Calculations on an O atom (bonded to 1 In and 2 Ga; to 2 In and 2 Ga without the defect; 2.75 Å from the defect) at an O vacancy holding one H (charge +1; as H on metal; the missing O was bonded to 2 In and 2 Ga; nearest metals In at 2.1 Å, Ga at 2.2 Å, Ga at 2.4 Å, In at 2.5 Å and Zn at 2.9 Å) in amorphous phase of In-Ga-Zn-O with 2:3:1 cation stoichiometry with DFT (r2SCAN) (remark: not checked against measurements; a learned potential made the glass; without the cell's charged background, about 0.2 eV higher per unit of positive charge; with the core hole its sign may differ) yield an initial-state O 1s binding energy relative to the average for oxygen in the defect-free film of -0.66 eV and an initial-state O 1s core-level binding energy shift relative to the same atom in the defect-free structure of -0.08 eV.

With DFT (r2SCAN), we obtain for an O atom (bonded to 1 In and 3 Ga; 2.75 Å from the defect) at interstitial H (charge -1; as H on metal; nearest metals Ga at 1.5 Å, Ga at 2.7 Å, Ga at 2.8 Å, Ga at 2.9 Å and Ga at 3.1 Å) in In-Ga-O in the amorphous phase (In:Ga at. ratio 1:5) (remark: not checked against measurements; a learned potential made the glass; usually not the lowest form at this charge; without the cell's charged background, about 0.2 eV higher per unit of positive charge; with the core hole its sign may differ) an initial-state O 1s binding energy relative to the average for oxygen in the defect-free film of 0.66 eV and an initial-state O 1s core-level binding energy shift relative to the same atom in the defect-free structure of -0.15 eV.

Calculations on an O atom (neighbours Ga at 1.85 Å (which has 4 O), In at 2.06 Å (4 O), Zn at 2.06 Å (4 O); 3.37 Å from the defect) at an O vacancy (charge +2; the missing O was bonded to 1 In, 1 Ga and 1 Zn; nearest metals Ga at 2.0 Å, Zn at 2.3 Å, In at 2.8 Å, Ga at 3.1 Å and Zn at 3.1 Å) in amorphous phase of In-Ga-Zn-O with 1:4:1 cation stoichiometry with DFT (r2SCAN) (remark: not checked against measurements; a learned potential made the glass; includes a lasting rearrangement of the glass; without the cell's charged background, about 0.2 eV higher per unit of positive charge; with the core hole its sign may differ) yield an initial-state O 1s binding energy relative to the average for oxygen in the defect-free film of 0.41 eV and an initial-state O 1s core-level binding energy shift relative to the same atom in the defect-free structure of 0.69 eV.

With DFT (r2SCAN), we obtain for an O atom (bonded to 2 In and 2 Ga; to 1 In and 3 Ga without the defect; 2.64 Å from the defect) at an O vacancy holding two H (charge 0; as two H on metals; the missing O was bonded to 1 In and 2 Ga; nearest metals Ga at 2.0 Å, Ga at 2.2 Å, In at 2.7 Å, In at 3.4 Å and In at 3.6 Å) in amorphous phase of In-Ga-Zn-O with 3:1:1 cation stoichiometry (remark: not checked against measurements; a learned potential made the glass; with the core hole its sign may differ) an initial-state O 1s binding energy relative to the average for oxygen in the defect-free film of 0.12 eV and an initial-state O 1s core-level binding energy shift relative to the same atom in the defect-free structure of 0.26 eV.